Computed values

DFT-HSE06 gives one H substituting for O in amorphous In-Ga-Zn oxide (In:Ga:Zn = 5:1:6) (N = 5 sites, environment 2 In + 2 Zn, mean) (remark: a learned potential made the glass; not checked against measurements; in r2SCAN it would probably ionise first at some sites) a lowest E_m for one H jump from metal to metal, charge +1 of 1.61 eV.

HISS gives two H trapped at one O vacancy in amorphous In–Ga–O with an In:Ga cation ratio of 1:1 (site average) (remark: a learned potential made the glass; not checked against measurements) a min. single-hop barrier (2 metal-bound H → 1 metal-bound H + OH, charge 0) of 1.50 eV and a lowest E_m for one H jump from metal to metal, charge 0 of 1.18 eV.

HSE06 (relaxed in HSE06) gives an O vacancy in amorphous In-Ga-Zn oxide (In:Ga:Zn = 1:3:6) (mean over sites) (remark: a learned potential made the glass; not checked against measurements) a lowest single-step vacancy migration energy, charge state +2 of 0.73 eV.

DD-PBE0 predicts that H interstitial defect in a low-density amorphous InGaZnO₄ network (5.53 g cm⁻³) (site average) (remark: a learned potential made the glass; not checked against measurements) has a lowest single-hop barrier for proton transfer to another O, charge +1 of 0.70 eV.

DD-PBE0 predicts that two H trapped at one O vacancy in amorphous In–Zn–O with an In:Zn cation ratio of 1:5 (site average) (remark: a learned potential made the glass; not checked against measurements; in r2SCAN it would probably ionise first at some sites) has a lowest E_m for one H jump from metal to metal, charge 0 of 0.94 eV.

HISS predicts that H interstitial in amorphous In-Ga-Zn-O (In:Ga:Zn = 4:1:1) (site average) (remark: a learned potential made the glass; not checked against measurements) has a lowest single-hop barrier for proton transfer to another O, charge +1 of 0.63 eV.

DD-PBE0 predicts that an O vacancy in amorphous In-Ga-Zn oxide (In:Ga:Zn = 3:2:1) (mean over sites) (remark: a learned potential made the glass; not checked against measurements) has a lowest single-step vacancy migration energy, charge state +2 of 0.64 eV.

HISS predicts that interstitial H in amorphous In-Ga-Zn oxide (In:Ga:Zn = 5:1:3) (mean over sites) (remark: a learned potential made the glass; not checked against measurements) has a lowest single-hop barrier for proton transfer to another O, charge +1 of 0.79 eV.

DFT-HSE06 predicts that a-In-Zn-O (In:Zn = 1:2) containing an H_i defect (N = 5 sites, environment 1 In + 2 Zn, mean) (remark: a learned potential made the glass; not checked against measurements; in r2SCAN it would probably ionise first at some sites; a larger cell would probably lower r2SCAN's barrier at some sites) has a lowest E_m for one H jump from metal to metal, charge -1 of 0.87 eV.

DFT-HSE06 gives H_O in a-InGaO (In:Ga = 2:1) (site with 4 In neighbours, averaged over 3 sites) (remark: a learned potential made the glass; not checked against measurements; in r2SCAN it would probably ionise first at some sites) a lowest E_m for one H jump from metal to metal, charge +1 of 1.66 eV.

DFT-HSE06 predicts that an O vacancy in amorphous In-Ga-Zn oxide (In:Ga:Zn = 3:1:2) (mean over 4 sites with 3 In + 1 Zn around the O site) (remark: a learned potential made the glass; not checked against measurements) has a lowest single-step vacancy migration energy, charge state +2 of 0.36 eV.

DFT-HSE06 gives a-Ga-Zn-O (Ga:Zn = 1:2) containing an H_i defect (mean over 8 sites with 3 Zn around the hydroxyl's O) (remark: a learned potential made the glass; not checked against measurements) a lowest single-hop barrier for proton transfer to another O, charge +1 of 0.60 eV.

DD-PBE0 gives an intact H₂ molecule in the interstitial space of amorphous In–Ga–Zn oxide (In/Ga/Zn = 2/1/2) (mean over sites beside voids) (remark: a learned potential made the glass; not checked against measurements) a lowest single-hop E_a (H₂ → metal–H + OH, q = 0) of 0.42 eV and a minimum E_a for one intersite jump of H₂ (q = 0) of 0.73 eV.

DFT-HSE06 predicts that H_O in a-InGaO (In:Ga = 3:1) (N = 3 sites, environment 1 In + 2 Ga, mean) (remark: a learned potential made the glass; not checked against measurements; in r2SCAN it would probably ionise first at some sites) has an easiest single-hop barrier for conversion of metal-bound hydrogen to hydroxyl, charge state +1 of 1.01 eV and a lowest E_m for one H jump from metal to metal, charge +1 of 1.12 eV.

DFT-r2SCAN gives an interstitially incorporated H₂ molecule in amorphous-phase In₂O₃ (mean over sites beside voids) (remark: a learned potential made the glass; not checked against measurements) a minimum E_a for one intersite jump of H₂ (q = 0) of 0.80 eV and a lowest single-hop E_a (H₂ → metal–H + OH, q = 0) of 0.36 eV.

DFT-HSE06 gives H interstitial in amorphous In-Ga-Zn-O (In:Ga:Zn = 1:2:1) (N = 8 sites, environment 1 Ga + 1 Zn, mean) (remark: a learned potential made the glass; not checked against measurements; in r2SCAN it would probably ionise first at some sites) a lowest E_m for one H jump from metal to metal, charge -1 of 0.79 eV.